First-principles data

We ran PBEsol on LaO₄Y₂ in #63 (ε_biax = -1.5% in the (001) plane) and found that its volume per atom is 14.2 Å³ per atom. When AsBiSe in #62 is calculated with r2SCAN, the formation energy is -0.18 eV per atom.